Computed values

When Ga₂Pd₅O₈ (C2/m) is calculated with Meep, on r2SCAN, the wire-grid polarization extinction ratio (PER) at 193 nm is 31.4 dB and the wire grid polariser transmission at 193 nm is 28 %.
When Gd₂O₃ (Ia3̄) is calculated with Meep, on r2SCAN with the gap of HSE06, the wire-grid polarization extinction ratio (PER) at 193 nm is 15.7 dB and the wire grid polariser transmission at 193 nm is 33 %.
When Mg7NiO8 (P4/mmm) is calculated with Meep, on r2SCAN+U with the gap of HSE06, the wire-grid polarization extinction ratio (PER) at 193 nm is 3.4 dB and the wire grid polariser transmission at 193 nm is 77 %.
When TaBi₂NaO₆ (Pa3̄) is calculated with Meep, on r2SCAN with the gap of HSE06, the wire-grid polarization extinction ratio (PER) at 193 nm is 35.6 dB and the wire grid polariser transmission at 193 nm is 24 %.